Crystal  Theory  Remark  Result
I-42d CuGaSe2(110) on Fm-3m CeO2(110)  r2SCAN+rVV10  -  work of separation W_sep 1.26 J/m2; closest atomic contact across the interface 1.85 Å; interface dipole barrier 1.68 eV
interface between Hf5Si3 and Si(100), with interfacial Li  r2SCAN with HSE06 band edges  this method failed its lab check  n-SBH 0.27 eV; p-SBH 0.85 eV